[PBE0-D3(BJ)] gas-phase reaction ZnH2 + NH3 → ZnH(NH2) + H2: magnitude of the transition state's imaginary frequency = 1390 cm-1, N-H distance in the transition state (breaking bond) = 1.376 Å, Zn-H distance in the transition state (breaking bond) = 1.910 Å, H-H distance in the transition state (forming bond) = 1.009 Å, Zn-N distance in the transition state (forming bond) = 1.974 Å
[PBE0-D3(BJ)] gas-phase reaction WF6 + NH3 → WF5(NH2) + HF: magnitude of the transition state's imaginary frequency = 165 cm-1, N-H distance in the transition state (breaking bond) = 1.538 Å, W-F distance in the transition state (breaking bond) = 2.483 Å, F-H distance in the transition state (forming bond) = 0.993 Å, W-N distance in the transition state (forming bond) = 2.043 Å
[PBE0-D3(BJ)] gas-phase reaction WCl5 + NH3 → WCl4(NH2) + HCl (remark: spin-orbit coupling is treated only roughly): magnitude of the transition state's imaginary frequency = 302 cm-1, N-H distance in the transition state (breaking bond) = 1.602 Å, W-Cl distance in the transition state (breaking bond) = 2.908 Å, Cl-H distance in the transition state (forming bond) = 1.374 Å, W-N distance in the transition state (forming bond) = 1.994 Å
[PBE0-D3(BJ)] gas-phase reaction InMe2(tBu) → InHMe2 + Me2C=CH2: magnitude of the transition state's imaginary frequency = 958 cm-1, C-H distance in the transition state (breaking bond) = 1.624 Å, In-C distance in the transition state (breaking bond) = 2.406 Å, In-H distance in the transition state (forming bond) = 1.881 Å
[PBE0-D3(BJ)] gas-phase reaction NbH(OEt)4 → Nb(OEt)3 + EtOH: magnitude of the transition state's imaginary frequency = 1222 cm-1, Nb-H distance in the transition state (breaking bond) = 1.862 Å, Nb-O distance in the transition state (breaking bond) = 2.141 Å, O-H distance in the transition state (forming bond) = 1.225 Å
[PBE0-D3(BJ)] gas-phase reaction cyclo[C(CH2CH3)CH2CH2CH2CH] → cyclo[C(CH2CH3)CHCH2CHCH] + H2: magnitude of the transition state's imaginary frequency = 1326 cm-1, shortest C-H distance in the transition state (breaking bond) = 1.575 Å, longest C-H distance in the transition state (breaking bond) = 1.581 Å, H-H distance in the transition state (forming bond) = 0.958 Å
[PBE0-D3(BJ)] gas-phase reaction Sn(dmamp)2 + HF → SnF(dmamp) + Hdmamp, dmamp: 1-dimethylamino-2-methyl-2-propoxo: magnitude of the transition state's imaginary frequency = 137 cm-1, F-H distance in the transition state (breaking bond) = 1.308 Å, Sn-O distance in the transition state (breaking bond) = 2.350 Å, O-H distance in the transition state (forming bond) = 1.064 Å, Sn-F distance in the transition state (forming bond) = 2.440 Å
[PBE0-D3(BJ)] gas-phase reaction SrEt2 → SrHEt + C2H4: magnitude of the transition state's imaginary frequency = 437 cm-1, C-H distance in the transition state (breaking bond) = 1.982 Å, Sr-C distance in the transition state (breaking bond) = 2.737 Å, Sr-H distance in the transition state (forming bond) = 2.191 Å
[PBE0-D3(BJ)] the gas-phase reaction TaCl4(OMe) → TaHCl4 + HCHO: magnitude of the transition state's imaginary frequency = 338 cm-1, C-H distance in the transition state (breaking bond) = 2.151 Å, Ta-O distance in the transition state (breaking bond) = 2.291 Å, Ta-H distance in the transition state (forming bond) = 1.785 Å
[PBE0-D3(BJ)] gas-phase reaction GaMe2(NEtMe) → GaHMe2 + MeN=CHMe: magnitude of the transition state's imaginary frequency = 597 cm-1, C-H distance in the transition state (breaking bond) = 1.700 Å, Ga-N distance in the transition state (breaking bond) = 2.085 Å, Ga-H distance in the transition state (forming bond) = 1.701 Å
[PBE0-D3(BJ)] gas-phase reaction SeH(NEt2) → Se + HNEt2: magnitude of the transition state's imaginary frequency = 1484 cm-1, Se-H distance in the transition state (breaking bond) = 1.567 Å, Se-N distance in the transition state (breaking bond) = 1.994 Å, N-H distance in the transition state (forming bond) = 1.439 Å
[ωB97M-V] gas-phase reaction Ru(CH2CHCH2)2(cod) → RuH(CH2CHCH2)(cod) + CH2CCH2, cod: 1,5-cyclooctadiene (remark: a bond opens before this saddle, over an unknown barrier): magnitude of the transition state's imaginary frequency = 338 cm-1, C-H distance in the transition state (breaking bond) = 1.714 Å, Ru-C distance in the transition state (breaking bond) = 2.134 Å, Ru-H distance in the transition state (forming bond) = 1.585 Å
[PBE0-D3(BJ)] gas-phase reaction Si(vinyl)(OMe)3 → SiH(OMe)3 + C2H2: magnitude of the transition state's imaginary frequency = 717 cm-1, C-H distance in the transition state (breaking bond) = 1.629 Å, Si-C distance in the transition state (breaking bond) = 2.190 Å, Si-H distance in the transition state (forming bond) = 1.564 Å
[PBE0-D3(BJ)] gas-phase reaction TeF2 + NH3 → TeF(NH2) + HF: magnitude of the transition state's imaginary frequency = 385 cm-1, N-H distance in the transition state (breaking bond) = 1.353 Å, Te-F distance in the transition state (breaking bond) = 2.413 Å, F-H distance in the transition state (forming bond) = 1.066 Å, Te-N distance in the transition state (forming bond) = 2.142 Å
[PBE0-D3(BJ)] gas-phase reaction AlCp3 + H2O → AlCp2(OH) + CpH: magnitude of the transition state's imaginary frequency = 930 cm-1, O-H distance in the transition state (breaking bond) = 1.375 Å, Al-C distance in the transition state (breaking bond) = 3.277 Å, C-H distance in the transition state (forming bond) = 1.311 Å, Al-O distance in the transition state (forming bond) = 1.784 Å
[PBE0-D3(BJ)] gas-phase reaction Zr(iBu)Cl3 → ZrHCl3 + Me2C=CH2: magnitude of the transition state's imaginary frequency = 202 cm-1, C-H distance in the transition state (breaking bond) = 1.863 Å, Zr-C distance in the transition state (breaking bond) = 2.470 Å, Zr-H distance in the transition state (forming bond) = 1.836 Å